## ordered MgS0.5Te0.5 in P3m1, trigonal
HSE06 results
computed smallest valence-to-conduction band gap at the same k-point: 2.296 eV

## MgGaBi in F-43m, cubic
WC results
computed smallest valence-to-conduction band gap at the same k-point: 0.362 eV

## In3P2Sb in Cm, monoclinic
HSE06 results
computed smallest valence-to-conduction band gap at the same k-point: 0.246 eV

## Rb3YCl6 in R-3, rhombohedral, at the lattice parameters of Rb3LaCl6
HSE06 results
computed smallest valence-to-conduction band gap at the same k-point: 6.404 eV

## PtS2Cl6 in P-1, triclinic
DD-PBE0 results
computed smallest valence-to-conduction band gap at the same k-point: 3.684 eV

## MgLaAgP2 in P3m1, trigonal
PBE0 results
computed smallest valence-to-conduction band gap at the same k-point: 2.731 eV

## RbInO2 in R3m, rhombohedral
LDA results
computed smallest valence-to-conduction band gap at the same k-point: 2.158 eV

## ordered Hf0.5Zr0.5O2 in I-4m2, tetragonal, -0.75% isotropic strain within the (001) plane
HSE06 results
computed smallest valence-to-conduction band gap at the same k-point: 6.035 eV

## ordered In0.5Al0.5P0.25As0.75 in R3m, rhombohedral
HSE06 results
computed smallest valence-to-conduction band gap at the same k-point: 1.495 eV

## NaSr2LaSe4 in P2/m, -0.5% biaxial strain in the (001) plane
HSE06 results
computed smallest valence-to-conduction band gap at the same k-point: 2.262 eV

## cristobalite-type boron arsenate
HSE06 results
computed smallest valence-to-conduction band gap at the same k-point: 7.295 eV

## YZr2NbO8 in I-4, tetragonal
PBEsol results
computed smallest valence-to-conduction band gap at the same k-point: 3.619 eV